Task: estimate the r2SCAN+rVV10 result for C18H12O14Y2 (P-1).
Answer: effective mass of holes at an angle of 4° to [1−10] 21 mₑ and effective mass of holes at an angle of 6° to [11−1] 36 mₑ

Q: What does DFT-r2SCAN give for monoclinic AcON (C2/m)?
A: The b-axis hole effective mass is 0.83 mₑ, the hole effective mass at 18° from the a axis is 2.3 mₑ and the valence-band hole effective mass at an angle of 18° to the reciprocal axis c* is 7.1 mₑ.

Task: estimate the r2SCAN+rVV10 result for triclinic C11H13N3O8 (P-1).
Answer: hole effective mass along a 1.5 mₑ and hole effective mass mh* at 4° from [001] 22 mₑ

Q: What does DFT-r2SCAN give for monoclinic Sr2UO5 (P21/c)?
A: The b-axis hole effective mass is 3.4 mₑ, the hole effective mass at 2° from the a axis is 8.4 mₑ and the valence-band hole effective mass at an angle of 2° to the reciprocal axis c* is 37 mₑ.

Task: estimate the r2SCAN+rVV10 result for KAuNpTe3 (Cmcm).
Answer: hole effective mass along a 0.46 mₑ and effective mass of holes in the c direction 2.5 mₑ

Task: estimate the r2SCAN+rVV10 result for monoclinic Sr2SnS4 (P21/c).
Answer: hole effective mass mh* at 6° from [001] 5.5 mₑ, b-axis hole effective mass 7.2 mₑ and hole mass 6° off the bc-plane normal 30 mₑ

Task: estimate the r2SCAN+rVV10 result for triclinic C30H24Cl2CuN4O2 (P-1).
Answer: effective mass of holes at an angle of 8° to [101] 4.5 mₑ and effective mass of holes at an angle of 3° to [10−1] 8.5 mₑ

Task: estimate the DFT-r2SCAN result for orthorhombic YbBiGeO5 (Pbca).
Answer: hole effective mass along a 12 mₑ